Within r2SCAN meta-GGA, a BaAg2In2(1 0 0) slab [P4/nmm] (4.8 Å slab) is found to have an average nearest-neighbour interatomic distance of 2.907 Å and a closest atom–atom distance of 2.787 Å.
Within HSE12s, an ordered ZrIn0.5Al0.5(1 0 0) slab [I-4m2] (4.1 Å slab) is found to have a density of states N(E) averaged over approximately E_F ± 0.2 eV of 0.511 states/eV per atom.
Neutral V(B) (site 3 of 7) in B7P4AsSb2 [Cm] (supercell size: 42 atoms, reference: pure elements) was studied in MS1 (remark: doubtful: it includes the strain energy of another functional's geometry), where its formation energy equals 2.5 eV.
Within DFT (PBEsol), LaCo2SiP [I4mm] is found to have an E_f of -0.9 eV per atom.
Within r²SCAN+D3(BJ), Cl(S) (next to 2 Pt and 1 Zr) in ZrPt3S3Se5 [Pm] (1 of 6 replaced) is found to have a unit-cell edge length a of 6.227 Å, a b-axis length of 3.678 Å, a c-axis length of 11.48 Å, an average of the 3 shortest interatomic distances from the doping site of 2.776 Å and a relative change in volume per atom of 0.863 %.
Pb(Ag) (12-fold site) in YAg8Al4 [C2/m] (1 of 16 replaced) was studied in GAM (remark: doubtful: it includes the strain energy of another functional's geometry), where its ΔE_sub equals 1.3 eV.
Within r2SCAN meta-GGA, a Cs2SnCl2At2(1 0 0) slab [I4/mmm] (5.6 Å slab) is found to have a surface energy σ of 0.1 J m⁻².
Within DFT (PBEsol), S(As) in Sr2CaNAs [Imma] (1 of 6 replaced) is found to have a ΔE_sub of -0.4 eV.
Cd(Ca) in BaCaFe2O6 [P4/mmm] (1 of 4 replaced) was studied in DFT (PBEsol), where its density of states N(E) averaged over approximately E_F ± 0.4 eV equals 0.255 states/eV per atom, its spin polarization P close to the Fermi level equals -33.72 %, its total spin moment per cell equals 27.33 Bohr magnetons and its maximum spin magnetic moment on a single atom equals 2.658 Bohr magnetons.
Within rev-vdW-DF2, a neutral Ca vacancy (14-fold site) in Ca3Au4Sn [R-3m] (32-atom cell) is found to have a density of states N(E) averaged over approximately E_F ± 0.4 eV of 0.378 states/eV per atom.
Within r2SCAN meta-GGA, InAl3P4 [Pm] is found to have a unit-cell edge length a of 6.475 Å, a b-axis length of 3.936 Å and a c-axis length of 6.824 Å.
LaPd4Sn2 [I4/mcm] was studied in DFT (PBEsol), where its density of states N(E) averaged over approximately E_F ± 0.4 eV equals 0.474 states/eV per atom.
Within optPBE-vdW, a SrAuAs(11-20) slab [P-6m2] (6.7 Å slab) is found to have a density of states N(E) averaged over approximately E_F ± 0.2 eV of 0.212 states/eV per atom.
Ti4MoWSe2Te10 [Cm] was studied in r²SCAN+rVV10, where its E_f equals -0.6 eV per atom.
Within HSE06 hybrid DFT, BeHg3S4 [P-43m] is found to have an electron band mass of 0.14 m₀.
Ba3MnSn2O9 [P-3m1] was studied in PBEsol+DMFT, where its largest screened d-shell local moment in the paramagnetic phase equals 3.021 Bohr magnetons and its largest instantaneous d-electron local moment equals 3.218 Bohr magnetons.
Within DFT (PBEsol), Ga substituting for Ir in CaIrO3 [P6322] (1 in 6) is found to have a density of states N(E) averaged over approximately E_F ± 0.4 eV of 0.466 states/eV per atom.
AgIn2 [Fm-3m] was studied in r2SCAN meta-GGA (remark: doubtful), where its density of states N(E) averaged over approximately E_F ± 0.4 eV equals 0.335 states/eV per atom.
Neutral V(Rh) (10-fold site) in Rh5Sn7 [I4mm] (calculated in a cell of 36 atoms) was studied in HISS, where its density of states N(E) averaged over approximately E_F ± 0.4 eV equals 0.291 states/eV per atom.
Within DFT (PBEsol), ordered Ta0.25Nb0.75P [Cm] is found to have a modulus of rigidity (Hill average) of 115.9 GPa, a Young's modulus (Voigt–Reuss–Hill average) of 293.1 GPa and a Poisson's ratio (Voigt–Reuss–Hill average) of 0.264.
Within GW (G₀W₀@HSE06), B6P5Sb [Cm] is found to have a computed widest band gap in the vicinity of the Fermi level of 1.251 eV and a computed E_LUMO − E_HOMO of 1.251 eV.
Within BEEF-vdW, the (001) surface of Cu2ZrTe3 [C2/m] (7.1 Å film) is found to have a vacuum work function of 4.4 eV.
Within SevenNet-l3i5 (machine-learned potential), neutral V(Mg) in Mg2Sc3Ag [P4/mmm] (supercell size: 24 atoms, reference: pure elements) is found to have a formation energy of 1.2 eV.
Neutral Cu(i) in K2Y4Cu4Se9 [C2/m] (calculated in a cell of 38 atoms) was studied in r2SCAN meta-GGA, where its max. displacement of host atoms equals 0.176 Å.